First-principles data

## interface of In0.3125Ga0.6875As0.125Sb0.875 with In0.25Al0.75As0.6875Sb0.3125, pseudomorphic on GaSb(001)
HSE06 + spin-orbit coupling results
CBO (second layer relative to the first layer): 0.326 eV
VBO (first layer relative to the second layer): 0.569 eV
computed bandgap of the first layer: 0.333 eV
computed bandgap of the second layer: 1.23 eV

## interface of PbTiO3 with CaSnO3, pseudomorphic on TbScO3(001)
a dielectric-dependent hybrid + spin-orbit coupling results
remark: this method failed a lab check: barrier for electrons
CBO (second layer relative to the first layer): 0.691 eV